Calculated properties

ferroelectric LN, -3% strain applied along the [1-100] axis
functional: HSE06@PBE
theoretical smallest direct gap: 5.502 eV
lab value: unstrained LiNbO3 (R3c): smallest direct gap 4.3 eV (single crystal, 298 K, direct transition)